Computed values

PBEsol predicts that the (10-10) face of PbSn2S3 in P-3m1, #164 (14.5 Å film) has an E_vac − E_CBM of 4.1 eV.
PBEsol+SOC gives an isolated sheet of HfSnO3 an E_vac − E_CBM of 2.1 eV.
HSE06 gives the (11-20) face of Cd4SSeTe2 in R3m, #160 (6.6 Å film) an E_vac − E_CBM of 3.7 eV.
PBE predicts that an isolated sheet of PtSnS4 in P2/m, #10 (1 layer) has an E_vac − E_CBM of 4.9 eV.